Simulation summary

Fe6CN2 [P-31m, No. 162], at 20 GPa / PBEsol / length of lattice vector c 4.304 Å / crystal density 8.231 g/cm3 / average nearest-neighbor distance 1.853 Å / distance from nitrogen to the closest atom in its first coordination shell 1.852 Å / maximum distance from N to its first-shell neighbors 1.852 Å / relative volume change -7.157 %
ScNaS2O8 [C2/m, No. 12] / r2SCAN (remark: doubtful: two programs disagree under PBEsol) / length of lattice vector c 7.098 Å
intermetallic TiWRu3Co3 [P-4m2, No. 115], +2% biaxial strain in the (100) plane / r2SCAN / length of lattice vector c 7.538 Å / crystal density 11.45 g/cm3 / average nearest-neighbor distance 2.566 Å / distance from titanium to the closest atom in its first coordination shell 2.618 Å / maximum distance from Ti to its first-shell neighbors 2.747 Å / out-of-plane strain normal to (100) -2.488 %
In3AlAs2Sb2 [P-4m2], +2.4% uniaxial strain along [100] / r2SCAN / length of lattice vector c 12.23 Å / crystal density 5.232 g/cm3 / average nearest-neighbor distance 2.670 Å / distance from indium to the closest atom in its first coordination shell 2.675 Å / maximum distance from In to its first-shell neighbors 2.809 Å / average strain perpendicular to the loading direction -0.674 %
YCo5 [P6/mmm], -2% uniaxial strain along [11-20] / PBEsol / length of lattice vector c 3.910 Å / crystal density 8.155 g/cm3 / average nearest-neighbor distance 2.448 Å / distance from cobalt to the closest atom in its first coordination shell 2.366 Å / maximum distance from Co to its first-shell neighbors 2.426 Å / average strain perpendicular to the loading direction 0.707 % [experiment: unstrained YCo5 (P6/mmm): a = 4.945, c = 3.958 Å (degassed, hydrogen removed), density 7.6 g/cm³ (X-ray density)]
intermetallic Nb5Mn [P4/mmm, No. 123], +1% uniaxial strain along [100] / r2SCAN / length of lattice vector c 9.795 Å / crystal density 8.573 g/cm3 / average nearest-neighbor distance 2.763 Å / distance from manganese to the closest atom in its first coordination shell 2.709 Å / maximum distance from Mn to its first-shell neighbors 2.709 Å / average strain perpendicular to the loading direction -0.356 %
niobium carbide (Nb2C) [P-3m1, No. 164], +0.75% biaxial strain in the (10-10) plane / r2SCAN / length of lattice vector c 5.019 Å / crystal density 7.683 g/cm3 / average nearest-neighbor distance 2.193 Å / distance from carbon to the closest atom in its first coordination shell 2.193 Å / maximum distance from C to its first-shell neighbors 2.207 Å / out-of-plane strain normal to (10-10) -0.543 % [experiment: unstrained Nb2C (Mo2C type, P-3m1): a = 3.122, c = 4.964 Å, density 7.85 g/cm³ (x-ray)]
TeP2O6F2 [P-3], +2% biaxial strain in the (0001) plane / HSE06+D3 (remark: doubtful: two programs disagree under rev-vdW-DF2) / length of lattice vector c 6.623 Å
1T-PtSe2 [P-3m1] / r2SCAN+D3(BJ) (remark: doubtful) / length of lattice vector c 5.213 Å [experiment: a = 3.724, c = 5.062 Å (trigonal, C6)]
Ga2Al3B3As8 [P-6m2, No. 187] / r2SCAN+D3(BJ) (remark: doubtful: two programs disagree under rev-vdW-DF2) / length of lattice vector c 29.70 Å
Al6C3N2 [R-3m, No. 166], -1% uniaxial strain along [1-100] / r2SCAN / length of lattice vector c 40.24 Å / crystal density 3.068 g/cm3 / average nearest-neighbor distance 1.895 Å / distance from aluminum to the closest atom in its first coordination shell 1.816 Å / maximum distance from Al to its first-shell neighbors 2.005 Å / average strain perpendicular to the loading direction 0.246 % [experiment: unstrained Al6C3N2 (R-3m): a = 3.248, c = 40.03 Å (X-ray diffraction), density 3.076 g/cm³ (X-ray density, X-ray diffraction)]
Pd3Ni3Ag2AuSn6 [R3], -1% biaxial strain in the (10-10) plane / r2SCAN / length of lattice vector c 16.32 Å / crystal density 10.02 g/cm3 / average nearest-neighbor distance 2.631 Å / distance from silver to the closest atom in its first coordination shell 2.698 Å / maximum distance from Ag to its first-shell neighbors 2.999 Å / out-of-plane strain normal to (10-10) 1.012 %